Calculated properties

- α-cristobalite SiO2(101) surface with 4.9 single silanol groups per nm², O atom (in F4HO2W; bonded to O and W) of the adsorbed product of the step O-WF5* + H2O2 → O-WF4(OOH)* + HF (earlier: WF6 binds at O-H and loses F as HF), coverage 0.61 per nm²: HSE06 ΔSCF on r2SCAN+rVV10 geometries (remark: its lab check passed, but had no case like this; the product may have lower forms; less sure, as electrons probably drifted into a level that the hole pulls down) O 1s BE (vs. E_vac of the adsorbate-free surface, one-point calibration to experiment) 539.48 eV, binding energy offset of the oxygen 1s photoemission peak from the substrate's own peak 1.53 eV
- bare NiSi(010), in the setting Pnma, whose b is the shortest axis, surface Si atom (bonded to 4 Ni and Si, and to Pt of the adsorbate; 0.1 Å below the adsorbate-free surface's top heavy atom) beside reacted Pt(MeCp)Me3 (split into C2H6Pt (on Ni and Si), C6H7 (on Ni and Si) and CH3 (on Si)), coverage 0.89 per nm²: RPBE ΔSCF on r2SCAN+rVV10 geometries (remark: its lab check passed, but had no case like this; the thin slab distorts; the surface is metastable, as it has a lower form; other products may be lower) EB(Si 2p3/2) (EF = 0, calibrated to one experimental line) 99.66 eV, binding energy offset of the silicon 2p3/2 photoemission peak from the substrate's own peak -0.01 eV
- gaseous LaCl3(PH3), name: trichloro(phosphine)lanthanum: binary-encounter-Bethe (BEB) theory on G0W0 levels//ωB97X-D3(BJ) (remark: not checked against measurements) peak electron-impact TICS 21.2 Å², peak position of the electron-impact ionization cross section 64 eV
- hydroxylated m-HfO2(001) at a bridging OH coverage of 7.6 nm⁻², Cl atom (bonded to Si, and to Hf of the surface; accepting an H bond from O; one of 2 alike) of intact adsorbed SiCl4, coverage 0.95 per nm²: HSE06 ΔSCF on r2SCAN+rVV10 geometries (remark: not checked against measurements) chemical shift ΔEb of the chlorine 2p3/2 binding energy relative to chlorine bonded to silicon in SiCl4 vapour -2.78 eV
- 4H-SiC (P63mc), B on C's site next to Si on C's site, 4H polytype, charge -1, on the C site with 4 Si at 1.89 Å, atom: Si with 4 Si at 2.14 to 2.15 Å, part of the defect: PBEsol ΔSCF on r2SCAN geometries (remark: such values missed their lab check; the frozen core may make Si's shifts 10 to 20% too large) Si 2p XPS chemical shift vs. the mean of all silicon sites in the defect-free crystal -3.28 eV
- ordered Hf0.5Zr0.5O2 (Pc), N on the O site paired with W on the Hf site, polar orthorhombic phase, Hf and Zr in alternate (001) planes, charge 0, spin 1/2, on the O site with 2 Hf and 1 Zr at a mean 2.11 Å, about C1 symmetry, nucleus: Zr with 7 O at 2.04 to 2.28 Å, 3.4 Å from the atom with the most spin: DFT-HSE06 (remark: hardly checked against measurements for such a metal; the isotropic part lacks core polarization) ⁹¹Zr anisotropic hyperfine coupling constant b (A∥ = a + 2b) -0.86 MHz
- bare C54-TiSi2(001), surface Ti atom (bonded to 8 Si, and to Cl of the adsorbate; 0.1 Å above the adsorbate-free surface's top heavy atom; one of 2 alike) beside intact adsorbed WCl5, coverage 0.64 per nm²: RPBE ΔSCF on r2SCAN+rVV10 geometries (remark: its lab check passed, but had no case like this; the thin slab distorts; the surface is metastable, as it has a lower form; its calibration, in a metal, may not carry over; at best metastable, as a reacted form is lower) EB(Ti 2p3/2) (EF = 0, calibrated to one experimental line) 454.04 eV
- C (Fd-3m), Be on C's site, charge +1, 3 unpaired electrons, no free-carrier scattering, 1e20 defects/cm³: r2SCAN + T-matrix and Boltzmann transport (remark: this method missed its lab check on dopants that give free carriers; leaves out scattering by the defect's spin or reorientation) 200 K lattice thermal conductivity 1800 W/m-K, 400 K lattice thermal conductivity 647 W/m-K, 600 K lattice thermal conductivity 491 W/m-K
- α-Al2O3 (R-3c), Os on Al's site, in its lowest form at each charge: DFT-HSE06 (remark: not checked against measurements) defect relaxation volume in charge state -1 at EF = E_VBM 8.9 Å^3, Ω_rel for q = -1 with EF at the conduction-band minimum 0.7 Å^3, slope of defect formation energy vs. (001) biaxial tensile strain, charge state -1, Fermi level at VBM -304 meV/%, formation energy strain slope, uniaxial tension ∥ [100], q = -1, EF − E_VBM = 0 -107 meV/%
- amorphous oxide with a metal composition of In:Ga:Zn = 1:1:2, Zn atom (bonded to 4 O; to 5 O without the defect; 2.62 Å from the defect) at an O vacancy holding two H (charge +2; as one H on metal and a hydroxyl; the missing O was bonded to 2 In and 2 Zn; nearest metals Zn at 1.9 Å, In at 2.2 Å, In at 2.5 Å, Zn at 2.6 Å and Ga at 3.3 Å): HSE06 on r2SCAN geometries (remark: such values missed their lab check; a learned potential made the glass) ⁶⁷Zn quadrupolar coupling constant C_Q 20.9 MHz
- diamond-cubic germanium, Al–vacancy pair, in its lowest form at each charge: DFT-HSE06 defect relaxation volume in charge state -3 at EF = E_VBM -25.2 Å^3, Ω_rel for q = -3 with EF at the conduction-band minimum -49.6 Å^3, slope of defect formation energy vs. (001) biaxial tensile strain, charge state -3, Fermi level at VBM 148 meV/%, strain derivative of the defect formation energy for uniaxial stress along [110] (tensile strain positive), charge state -3, EF at the VBM, minimum over defect orientations -3 meV/%, maximum strain derivative of the defect formation energy over orientations, uniaxial tension along [110], charge state -3, Fermi level at the VBM 148 meV/%
- bixbyite indium oxide, Zn on the In site paired with H in an interstitial position, in its lowest form at each charge: DFT-r2SCAN (remark: not checked against measurements) lowest principal value of the force dipole tensor at defect charge q = 0 (positive when it dilates the crystal) -4.5 eV, middle principal value of the elastic dipole tensor Pij at q = 0 (positive = expands the crystal) -2.4 eV, largest eigenvalue of the defect force-dipole tensor at charge 0 (positive when the defect expands the lattice) 1.1 eV
- clean (100) face of silicon with p(2×2)-ordered buckled dimers, band of the Si-Cl stretch of Cl bonded to Si (one mode per cell) at the reacting site after the step MoO2Cl2 → MoO2Cl* + Cl*, 1.2 nm² cell: rev-vdW-DF2 (remark: not checked against measurements; the product may have lower forms) infrared intensity per cell for polarization perpendicular to the surface 11 km/mol
- Ta2AlC (P63/mmc), Si migration by the vacancy mechanism, on Al's site, paired with a vacancy of Al: PBEsol on r2SCAN geometries (remark: the same calculation in r2SCAN missed its lab check; diffusion in real samples may be far faster) Q with thermal equilibrium vacancies (relative to bulk Al) 3.57 eV
- bare Co(0001), surface Co atom (bonded to 9 Co, and to Cl of the adsorbate; 0.1 Å above the adsorbate-free surface's top heavy atom; one of 4 alike) beside intact adsorbed WCl5, coverage 1.19 per nm²: RPBE ΔSCF on r2SCAN+rVV10 geometries (remark: its lab check passed, but had no case like this; its calibration, in a metal, may not carry over; about the mean of a spin-split line) EB(Co 2p3/2) (EF = 0, calibrated to one experimental line) 778.05 eV
- t-phase Hf0.75Zr0.25O2 (space group P42/nmc) with 3.12 cation% Si, stress-free, one quasi-random Hf23Zr8SiO64 cell: DFT (LDA) (remark: the same calculation in r2SCAN+rVV10 missed its lab check; the tetragonal cell is distorted, and is tetragonal only on average) energy above the polar orthorhombic phase (Pca2_1) 10.7 meV per formula unit
- regular Ge-Ge bond near the nitrogen-incorporated GeO2/Ge(001) interface, 1.1 Å into the Ge from interface 2, total charge 0, reaction: among the atoms of Ge-Ge + NH3, a step that breaks Ge-N, Ge-Ge and N-H and forms Ge-H, Ge-H, Ge-O and Ge-N: HISS (remark: one path at one site in one model; an end point may not be fully relaxed; the path dips below its start; not checked against measurements) ΔE = E_final − E_initial 0.97 eV
- beta-silicon nitride, C on the Si site paired with Hf on the Si site, net spin 0 μB at charge 0 and 1 μB at charge -1: HISS (remark: this method missed its lab check) charge-state transition level (0/-) referenced to the VBM 3.94 eV, charge-state transition level (0/-) under the CBM 2.69 eV
- Co(acac)2 adsorbed on Co/Si-terminated CoSi(100) precovered with 5.1 CH3 per nm², 1.56 nm² cell, acac: acetylacetonate: RPBE//rev-vdW-DF2 (remark: the same calculation in rev-vdW-DF2 missed its lab check on clean surfaces; it binds differently on the clean surface) coverage-induced change in adsorption energy from the clean surface (positive if weaker) 0.55 eV
- MoO3-covered Mo(321), 1.11 nm² cell: r2SCAN+rVV10//rev-vdW-DF2 (remark: not checked against measurements) average adsorption energy per adsorbate at a coverage of 0.9 nm⁻² (negative if bound) -7.98 eV, average adsorption energy per adsorbate at a coverage of 3.6 nm⁻² (negative if bound) -8.17 eV, average adsorption energy per adsorbate at a coverage of 7.2 nm⁻² (negative if bound) -6.31 eV, average adsorption energy per adsorbate at a coverage of 8.1 nm⁻² (negative if bound) -5.93 eV
- bilayer GaSe-structure In2SSe in AbbA BccB stacking with Se faces meeting at the interface (S-In-In-Se below, Se-In-In-S above), sites lettered from the bottom, anions in capitals: HSE06 on r2SCAN+rVV10 geometries (remark: not checked against measurements) valence band maximum with respect to the top-side vacuum level, at 0.19 of the Γ→K distance -6.486 eV, fraction of the VBM state localized on layer 1 from the bottom 50 %, fraction of the VBM state localized on layer 2 from the bottom 50 %, Γ-point CB edge position vs. top vacuum level -4.456 eV, layer-projected weight of the conduction band minimum (CBM) on layer 1 from the bottom 49 %, layer-projected weight of the conduction band minimum (CBM) on layer 2 from the bottom 51 %
- tetragonal (P42/nmc) phase of ZrO2 with cation-site Sc on 6.25% of cation sites and anion-site Cl on 3.12% of anion sites, stress-free, one quasi-random Zr30Sc2O62Cl2 cell: r2SCAN+rVV10 (remark: not checked against measurements; the tetragonal cell is distorted, and is tetragonal only on average) shortest lattice parameter of the pseudocubic cell 5.114 Å, middle pseudocubic lattice parameter 5.130 Å, max(apc, bpc, cpc) 5.262 Å
- reaction Ru(Me-amd)2(CO)2* → Ru(CH3NC(CH3)NCH2)(Me-amd)(CO)2* + H* on Ru(0001) precovered with 5.0 H per nm², 1.59 nm² cell, Me-amd: N,N'-dimethylacetamidinate: rev-vdW-DF2 (remark: this method missed its lab check on clean surfaces' barriers; the search may have missed a lower arrangement of the layer) intrinsic activation energy of the surface step, from the adsorbed reactant 0.42 eV, TS energy vs. gas-phase reactant -4.10 eV
- SiH3SiH2SiH2 adsorbed on Si-terminated CoSi2(111) precovered with 2.7 Me-amd per nm², 1.49 nm² cell, Me-amd: N,N'-dimethylacetamidinate: r2SCAN+rVV10//rev-vdW-DF2 (remark: the same calculation in rev-vdW-DF2 missed its lab check on clean surfaces; a pose with a barely broken bond is lower; an adsorbed state may be short-lived; the layer has a lower arrangement that the search missed; the clean surface was searched harder than the layer; the clean surface's cell may differ in width) coverage-induced change in adsorption energy from the clean surface (positive if weaker) 0.34 eV
- O vacancy plus added NH near the interface between amorphous ZrO2 and the amorphous Al2O3 beneath it, 0.1 Å into the amorphous Al2O3 from interface 1: DFT-r2SCAN (remark: one site in one model; not checked against measurements) binding energy of NH at the defect relative to a free NH radical (positive if bound), same charge +1 before and after 4.54 eV, binding energy of NH at the defect relative to a free NH radical (positive if bound), same charge 0 before and after 7.01 eV, NH binding energy in the n-type limit (εF at the CBM of amorphous ZrO2, isolated-radical reference, positive means bound) 7.01 eV
- cycloocta-1,5-diene adlayer on Rh(100), 1.82 nm² cell, cod: 1,5-cyclooctadiene: optB88-vdW//rev-vdW-DF2 (remark: not checked against measurements) average adsorption energy per adsorbate at a coverage of 0.6 nm⁻² (negative if bound) -2.31 eV, average adsorption energy per adsorbate at a coverage of 1.1 nm⁻² (negative if bound) -2.28 eV, average adsorption energy per adsorbate at a coverage of 1.7 nm⁻² (negative if bound) -2.11 eV, average adsorption energy per adsorbate at a coverage of 2.2 nm⁻² (negative if bound) -1.99 eV, average adsorption energy per adsorbate at a coverage of 2.8 nm⁻² (negative if bound) -1.88 eV, average adsorption energy per adsorbate at a coverage of 3.9 nm⁻² (negative if bound) -1.38 eV
- rutile (titanium dioxide), Mo on the Ti site, charge -1, spin 3/2, about D2h symmetry, nucleus: O with 3 Ti at 1.93 to 2.02 Å, 3.48 Å from the atom with the most spin, mean of 4 alike: PBEsol on HSE06 geometries (remark: the sign means little, as η is near 1) electric quadrupole interaction constant eQV_zz/h of O-17 0.97 MHz
- H_i defect in amorphous In-Sn oxide, cation ratio In:Sn = 9:1: DD-PBE0 (remark: a learned potential made the glass; not checked against measurements; some of its traps are shallow in r2SCAN, and may ionise in a larger cell) σ over samples of E(+1/-1), each charge state at its most stable site 0.06 eV
- ordered Mg0.25Zn0.75Se (P-43m), Mo in an interstitial position, an ordered alloy: r2SCAN with HSE06 band edges (remark: a lower state may be missing; less sure for a partly filled d or f shell; an unsure finite-size correction; the host's gap may be too narrow) charge-state transition level (3+/2+) referenced to the VBM 0.75 eV, charge-state transition level (3+/2+) under the CBM 1.89 eV
- an O vacancy with added H near the interface of Al2O3 on Ga-terminated GaAs(001), 0.1 Å into the amorphous Al2O3 from interface 1, the upper cation-terminated (001) face of GaAs against Al2O3: DFT-r2SCAN (remark: one site in one model; shallow levels aren't counted; includes a wider rearrangement of the stack; its depth differs with its charge) energetically favoured charge state with EF at the top of the GaAs valence band 3 e, stable charge state at the CBM of GaAs 1 e
- isolated Zn adatom at the A-type step (square microfacet) of Cu(111): transition-state theory on r2SCAN+rVV10 (remark: this method missed its lab check on barriers) hop frequency per pathway along the bottom of the step at 25 °C 6.7e+07 s⁻¹, hop frequency per pathway along the bottom of the step at 100 °C 5.9e+08 s⁻¹, hop frequency per pathway along the bottom of the step at 250 °C 7.2e+09 s⁻¹, hop frequency per pathway along the bottom of the step at 400 °C 2.9e+10 s⁻¹
- dimolybdenum nitride (Mo2N) (I41/amd), Os on the N site: DFT-r2SCAN (remark: not checked against measurements; the host's order may not be its lowest; the perfect host can distort, which makes this less sure; the ideal crystal is unstable in this method) E_sol(Os) vs. bulk Os and N2 6.89 eV